r2SCAN with HSE06's shift run on amorphous Ge33Se37S30 (remark: a learned potential made the glass; this method failed a lab check: Tauc gap, between like materials) finished: theoretical Tauc gap = 1.788 eV
r2SCAN with HSE06's shift run on amorphous As28Ge8Se59S5 (remark: a learned potential made the glass; this method failed a lab check: Tauc gap, between like materials) finished: theoretical Tauc gap = 1.649 eV
r2SCAN with HSE06's shift run on amorphous zirconium titanium oxide (Zr₀.₉Ti₀.₁O₂) (remark: a learned potential made the glass) finished: theoretical Tauc gap = 4.663 eV, real part of the refractive index at 633 nm = 2.214
r2SCAN with HSE06's shift run on amorphous Ge–Te–Se (39 at.% Ge, 40 at.% Te and 21 at.% Se) (remark: a learned potential made the glass; this method failed a lab check: Tauc gap, between like materials) finished: theoretical Tauc gap = 0.482 eV
r2SCAN with HSE06's shift run on amorphous TaBaTiOx (Ta:Ba:Ti = 82:12:6) (remark: a learned potential made the glass) finished: theoretical Tauc gap = 4.669 eV, real part of the refractive index at 633 nm = 2.056
r2SCAN with HSE06's shift run on amorphous LaHfOx (La:Hf = 90:10) (remark: a learned potential made the glass) finished: theoretical Tauc gap = 4.961 eV, real part of the refractive index at 633 nm = 2.091
r2SCAN with HSE06's shift run on amorphous Zr71Sr20Hf9 oxide (remark: a learned potential made the glass) finished: theoretical Tauc gap = 5.297 eV, real part of the refractive index at 633 nm = 2.066
r2SCAN with HSE06's shift run on amorphous NbTaWOx (Nb:Ta:W = 76:13:11) (remark: a learned potential made the glass) finished: theoretical Tauc gap = 4.150 eV
r2SCAN with HSE06's shift run on amorphous TaTiWZrOx (Ta:Ti:W:Zr = 47:21:16:16) (remark: a learned potential made the glass) finished: theoretical Tauc gap = 4.138 eV, real part of the refractive index at 633 nm = 2.165
r2SCAN with HSE06's shift run on amorphous Si-Zr-Al-O-N (cation ratio Si:Zr:Al = 75:18:7, N/(N+O) = 0.5) (remark: a learned potential made the glass) finished: theoretical Tauc gap = 3.678 eV, real part of the refractive index at 633 nm = 1.950
r2SCAN with HSE06's shift run on amorphous Ge–Sb–Te (15 at.% Ge, 17 at.% Sb and 68 at.% Te) (remark: a learned potential made the glass; this method failed a lab check: Tauc gap, between like materials) finished: theoretical Tauc gap = 0.631 eV
r2SCAN with HSE06's shift run on amorphous Ge–Se–S (19 at.% Ge, 51 at.% Se and 30 at.% S) (remark: a learned potential made the glass; this method failed a lab check: Tauc gap, between like materials) finished: theoretical Tauc gap = 1.899 eV
r2SCAN with HSE06's shift run on amorphous HfAlLaOx (Hf:Al:La = 79:15:6) (remark: a learned potential made the glass) finished: theoretical Tauc gap = 5.559 eV, real part of the refractive index at 633 nm = 2.039
r2SCAN with HSE06's shift run on amorphous Al53La47 oxide (remark: a learned potential made the glass) finished: theoretical Tauc gap = 5.777 eV, real part of the refractive index at 633 nm = 1.868
r2SCAN with HSE06's shift run on amorphous HfTaZrOx (Hf:Ta:Zr = 57:29:14) (remark: a learned potential made the glass) finished: theoretical Tauc gap = 4.960 eV, real part of the refractive index at 633 nm = 2.133
r2SCAN with HSE06's shift run on amorphous Si36As24Te40 (remark: a learned potential made the glass; this method failed a lab check: Tauc gap, between like materials) finished: theoretical Tauc gap = 1.067 eV
r2SCAN with HSE06's shift run on amorphous HfAlTiSrOx (Hf:Al:Ti:Sr = 55:17:15:13) (remark: a learned potential made the glass) finished: theoretical Tauc gap = 4.528 eV, real part of the refractive index at 633 nm = 2.024
r2SCAN with HSE06's shift run on amorphous Ge–Sb–Te–S (49 at.% Ge, 9 at.% Sb, 21 at.% Te and 21 at.% S) (remark: a learned potential made the glass; this method failed a lab check: Tauc gap, between like materials) finished: theoretical Tauc gap = 0.475 eV
r2SCAN with HSE06's shift run on amorphous Ge–Sb–Se (45 at.% Ge, 18 at.% Sb and 37 at.% Se) (remark: a learned potential made the glass; this method failed a lab check: Tauc gap, between like materials) finished: theoretical Tauc gap = 0.499 eV
r2SCAN with HSE06's shift run on amorphous Ge–Te–Se–S (41 at.% Ge, 20 at.% Te, 17 at.% Se and 22 at.% S) (remark: a learned potential made the glass; this method failed a lab check: Tauc gap, between like materials) finished: theoretical Tauc gap = 0.980 eV
r2SCAN with HSE06's shift run on amorphous Si72Ca18B10 oxynitride with 67% N (remark: a learned potential made the glass) finished: theoretical Tauc gap = 4.664 eV, real part of the refractive index at 633 nm = 1.891
r2SCAN with HSE06's shift run on amorphous As–Sb–Te (32 at.% As, 31 at.% Sb and 37 at.% Te) (remark: a learned potential made the glass; this method failed a lab check: Tauc gap, between like materials) finished: theoretical Tauc gap = 0.575 eV
r2SCAN with HSE06's shift run on amorphous As29Ge28Te23Se20 (remark: a learned potential made the glass; this method failed a lab check: Tauc gap, between like materials) finished: theoretical Tauc gap = 0.791 eV
r2SCAN with HSE06's shift run on amorphous SiBAlOx (Si:B:Al = 79:13:8) (remark: a learned potential made the glass) finished: theoretical Tauc gap = 7.868 eV, real part of the refractive index at 633 nm = 1.464